reaction Al(dmap)* → Al* + dmap* on Al-terminated θ-CuAl2(001), dmap: 1-dimethylamino-2-propoxide
functional: optB88-vdW//rev-vdW-DF2
remark: this method puts whole depositions too far uphill
reaction energy (each species adsorbed separately): -0.24 eV

SiHCl2 adsorbed on Si-terminated TaSi2(10-12)
functional: r²SCAN+rVV10//rev-vdW-DF2
remark: the same calculation in rev-vdW-DF2 missed its lab check; some starts fell apart, so it may be short-lived
formation energy (against HCl(g), SiH4(g) and H2(g)): -2.57 eV

HfCo2Si2 in I4/mmm
functional: LAK
remark: not checked against measurements
Fermi surface area summed over both spins: 23.0 Å⁻²
mean Fermi velocity: 5.41 ×10⁵ m/s
density of states at the Fermi level: 0.374 states/(eV atom)

gas-phase reaction WF6 + Si(OH)2(OSiH3)2 → W(OSi(OH)(OSiH3)2)F5 + HF, second reactant: a molecular model of a geminal silanol; surface modeled: silica
functional: r²SCAN-D4//ωB97X-D3(BJ)
remark: not checked against measurements
reaction enthalpy at 298 K: -6.9 kJ/mol

dissociative ionization of gas-phase NbO2Br by electron impact to give NbOBr⁺ + O + 2e⁻
functional: B2GP-PLYP-D3(BJ)//ωB97X-D3(BJ)
remark: not checked against measurements
thermochemical threshold energy at 0 K: 14.60 eV

β-Si3N4, Al_Si-O_i pair, global-minimum configuration found for each charge state
functional: DD-r²SCAN
remark: not checked against measurements
relaxation volume (charge +1, Fermi level at the valence band top): 7.4 Å³
relaxation volume (charge +1, Fermi level at the conduction band bottom): 9.7 Å³

Cu3Au-type VIr3, orientation-averaged, single crystal, diffuse surface scattering (p = 0)
functional: r²SCAN with spin–orbit coupling + a Boltzmann size-effect model
remark: not checked against measurements; its bulk resistivity comes from a calculation that missed its lab check
square-wire resistivity at 295 K (5 nm wide): 34.5 μΩ cm
square-wire resistivity at 295 K (10 nm wide): 23.5 μΩ cm
square-wire resistivity at 295 K (20 nm wide): 17.8 μΩ cm
square-wire resistivity at 295 K (50 nm wide): 14.5 μΩ cm

an isolated pair of neutral Cr and Br atoms, lowest electronic state found, spin-unrestricted
functional: scalar-relativistic PBE0
remark: unlike r2SCAN's
net number of unpaired spins (1.2 Å apart): 3
net number of unpaired spins (1.3 Å apart): 3

gaseous TaF3Cl2, name: dichlorotrifluorotantalum
functional: binary-encounter-Bethe (BEB) theory on Hartree-Fock orbitals with an ωB97M-V threshold
remark: not checked against measurements; Hartree-Fock's electronic state may differ from DFT's
total electron-impact ionization cross section at 200 eV: 9.79 Å²
total electron-impact ionization cross section at 500 eV: 6.15 Å²
total electron-impact ionization cross section at 1000 eV: 3.84 Å²

gas-phase reaction e + Hf(O)H2 → Hf(O)H⁺ + H + 2e with rearrangement of the fragment ion
functional: CCSD(T)//ωB97X-D3(BJ)
remark: not checked against measurements
thermochemical threshold energy at 0 K: 10.44 eV

clean (110) surface of molybdenum, WF6 adsorbed, in-plane cell area 1.12 nm²
functional: rev-vdW-DF2//r²SCAN+rVV10
remark: this method missed its lab check on desorption; the adsorbed molecule has a nearly broken bond
molecular adsorption energy (negative if bound): -2.23 eV

amorphous InGaZnO4 network, reaction Zn-O + HF → Zn-F + H-O of one molecule with one Zn-O bond, at one 1.99 Å bond picked as typical, with the attacked Zn bonded to 4 O, and the leaving O to 3 Zn and 1 In at angles of 107°, 108° and 126° to the bond, before the molecule comes
functional: r²SCAN+rVV10
remark: a learned potential made the glass
Bader charge of the attacked Zn: 1.29 e
Bader charge of the leaving O: -1.28 e

Na2HgPb in Cmcm, crystal structure from r²SCAN, lattice constants ordered c < b < a
functional: LAK + Boltzmann transport with a constant mean free path
remark: the same calculation in r2SCAN missed its lab check; a component's sign depends on the scattering that is assumed; so anisotropic that a polycrystal's value can lie far from the mean
ordinary weak-field Hall coefficient at 295 K (negative if electron-like) (field along a): 19.7 ×10⁻¹⁰ m³/C
ordinary weak-field Hall coefficient at 295 K (negative if electron-like) (field along b): 110 ×10⁻¹⁰ m³/C
ordinary weak-field Hall coefficient at 295 K (negative if electron-like) (field along c): 129 ×10⁻¹⁰ m³/C
ordinary weak-field Hall coefficient at 295 K (negative if electron-like) (averaged over directions): 86.2 ×10⁻¹⁰ m³/C

wurtzite AlN, point defect P_N, global-minimum configuration found for each charge state
functional: DFT-HSE06
remark: not checked against measurements
change in formation energy at a hydrostatic volume change of -1.5% (charge +2, Fermi level at the valence band top): 274 meV
change in formation energy at a hydrostatic volume change of +1.5% (charge +2, Fermi level at the valence band top): -270 meV
change in formation energy at -2% biaxial strain in the (001) plane (charge +2, Fermi level at the valence band top): 399 meV
change in formation energy at +2% biaxial strain in the (001) plane (charge +2, Fermi level at the valence band top): -383 meV
change in formation energy at -1% strain under uniaxial stress along [100] in the most favourable orientation (charge +2, Fermi level at the valence band top): 44 meV
change in formation energy at +1% strain under uniaxial stress along [100] in the most favourable orientation (charge +2, Fermi level at the valence band top): -96 meV

Ir(CH3C(O)CHC(CH2)O)* → Ir* + CH3C(O)CHC(CH2)O* over the Al/Ir-terminated IrAl (110) surface
functional: harmonic transition-state theory on r²SCAN+rVV10//rev-vdW-DF2
remark: the same calculation in rev-vdW-DF2 missed its lab check on barriers; an earlier saddle may be higher; the saddle is mainly another motion than the bond's breaking
log10 of the forward rate constant in s⁻¹ (200 °C): -0.8
log10 of the forward rate constant in s⁻¹ (300 °C): 1.8
log10 of the forward rate constant in s⁻¹ (400 °C): 3.6
log10 of the backward rate constant in s⁻¹ (300 °C, per site at unit coverages): 2.6

the Σ35 (513)[11-2] symmetric tilt grain boundary in L12 Al3Sc
functional: DFT-r2SCAN
radius of the largest interstitial hole, to the nearest nucleus: 2.30 Å